Formula & Space group & System & measured & Theory & Remark & Result \\
\hline
orthorhombic Nd$_2$CuO$_4$ & No. 69 & - & - & r²SCAN & - & net magnetic moment 0.00 μB/atom \\
orthorhombic Pb$_2$BiTaO$_6$ & No. 38 & under biaxial strain of -1.5% in the (001) plane & - & PBE & - & computed band gap 1.55 eV \\
rhombohedral GeSiCSn & No. 160 & - & - & PBEsol & - & volume 18.4 Å³/atom \\
L21-TiNi$_2$Al & - & - & TiNi2Al (phase not stated): Young's modulus 262.3 GPa (reaction phase in brazed joint, nanoindentation) & RPBE & - & density of states within about 0.2 eV of the Fermi level 0.898 states/eV per atom; mean Fermi velocity 2.800 10⁵ m/s; shear modulus (Hill average) 62.50 GPa; Young's modulus (Hill average) 164.8 GPa; elastic constant C11 201.8 GPa; elastic constant C12 126.5 GPa \\
monoclinic ordered PtNiGe$_{0.5}$Si$_{1.5}$ & No. 6 & - & - & LAK & doubtful: it includes the strain energy of another functional's geometry & formation energy -0.39 eV/atom \\
orthorhombic ordered W$_{0.25}$Mo$_{0.75}$S$_{1.5}$Se$_{0.5}$ & No. 25 & strained +1.2% in shear between [100] and [001] & - & HSE06@PBE & - & computed band gap 1.35 eV \\
hexagonal GeS & No. 194 & - & - & LDA+SOC & - & density of states within about 0.2 eV of the Fermi level 0.104 states/eV per atom \\
cubic ordered Ta$_{0.5}$Nb$_{0.5}$W & No. 216 & P = 6 GPa & - & PBEsol & - & lattice constant a 6.364 Å; density 16.54 g/cm³; mean distance to the nearest neighbour 2.756 Å; shortest distance from Nb to its first shell of neighbours 2.756 Å; longest distance from Nb to its first shell of neighbours 2.756 Å; change in volume -2.182 % \\